Simulation summary

With PET-MAD-S 1.6 (machine-learned potential), we obtain for MgSiB4 in P6/mmm, hexagonal a volume per atom of 8.9 Å³ per atom. Calculations on Al3ScN4 in R3m, rhombohedral ((11-20) in-plane biaxial strain of -0.75%) with DFT-r2SCAN yield a volume per atom of 11.3 Å³ per atom. Calculations on ZnGeH6 in R-3, rhombohedral with r²SCAN+D3(BJ) yield a volume per atom of 10.0 Å³ per atom. With DFT-PBEsol, we obtain for SnCdSb2 in Fdd2, orthorhombic a volume per atom of 34.3 Å³ per atom.